DFT results

a-InZnO (In:Zn = 1:5), 10 O atoms (those within 4 Å of the defect) at interstitial H (charge -1; as H on metal; nearest metals Zn at 1.7 Å, Zn at 1.7 Å, Zn at 2.6 Å, In at 2.6 Å and In at 3.3 Å) by r²SCAN (remark: not checked against measurements; a learned potential made the glass; usually not the lowest form at this charge; without the cell's charged background, about 0.2 eV higher per unit of positive charge) → initial-state ⟨EB(defect) − EB(no defect)⟩ for the O 1s level of the same atoms 0.16 eV